DFT results

PET-OMat-S+D3(BJ) (machine-learned potential) run on In4GaP3Sb2 (Cm) finished: lowest optical phonon at the zone centre (negative if imaginary) = 30.98 cm⁻¹
GLLB-SC run on hafnium tin oxide (Hf3SnO8) (I-42m) finished: hole mass (harmonic mean over directions) = 1.893 m_e